Compound	System	Functional	Work function [eV]
BaRh<sub>2</sub>In<sub>5</sub>	(010) thin film, about 8 Å thick, orientation given in the ordered crystal's axes, with gallium in place of the outermost indium	r2SCAN	3.9